orthorhombic Ta2NbN3 [Amm2], Cl_N (next to 2 Nb and 4 Ta), 1 in 15 / GGA-PBEsol / substitution energy: 5.27 eV
hexagonal VNbSe4 [P-6m2], Mo_Nb, 1 in 4 / PBE+D3(BJ) / substitution energy: 0.55 eV
rhombohedral Ge7Si5 [R3], As_Si (site 1 of 5), 1 in 10 / AM05 (remark: doubtful: it includes the strain energy of another functional's geometry) / substitution energy: 0.44 eV
TaWMo [I4mm], Ti substituting for Ta, 1 in 9 / GGA-PBEsol / substitution energy: -0.03 eV
orthorhombic Sn3GeO8 [Immm], Ga_Sn (site 2 of 2), 1 in 6 / revPBE+D3(BJ) (remark: doubtful: it includes the strain energy of another functional's geometry) / substitution energy: 1.19 eV
C15 HfV2 [Fd-3m], Mn_Hf, 1 in 8 / GGA-PBEsol / substitution energy: 0.48 eV
Sn2GeSi [P3m1], Sb substituting for Si (next to 4 Sn), 1 in 8 / LAK (remark: doubtful: it includes the strain energy of another functional's geometry) / substitution energy: 0.24 eV
trigonal Hf2NbCN2 [P3m1], Zr_Hf (next to 6 N), 1 in 8 / r²SCAN / substitution energy: 0.08 eV
triclinic GeSi6 [P1], Sn_Ge (site 1 of 2), 1 in 4 / GGA-PBE (remark: doubtful: it includes the strain energy of another functional's geometry) / substitution energy: 0.52 eV
orthorhombic TiSnF8 [Cmmm], Pb_Ti, 1 in 4 / PBE+D3(BJ) (remark: doubtful) / substitution energy: 7.21 eV
hexagonal ZrMoS4 [P-6m2], Br_S (next to 3 Zr), 1 in 16 / PET-OMat-S (machine-learned potential) (remark: doubtful: it includes the strain energy of another functional's geometry) / substitution energy: -0.48 eV
Ge7Sn [P3m1], P substituting for Ge (site 6 of 7), 1 in 28 / MACE-MPA-0 (machine-learned potential) / substitution energy: 0.17 eV
alpha-GeTe [R3m], I substituting for Te, 1 in 16 / MACE-MPA-0 (machine-learned potential) / substitution energy: 0.11 eV
rhombohedral In2Ga2P3As [R3m], Pb_In (next to 4 P), 1 in 8 / LAK (remark: doubtful: it includes the strain energy of another functional's geometry) / substitution energy: 2.09 eV
tetragonal TiTaCo6 [P4/mmm], Mo_Ta, 1 in 4 / DFT-LDA / substitution energy: 0.58 eV
hexagonal NbWMo2Se8 [P-6m2], As_Se (site 4 of 4), 1 in 24 / rev-vdW-DF2 / substitution energy: 1.48 eV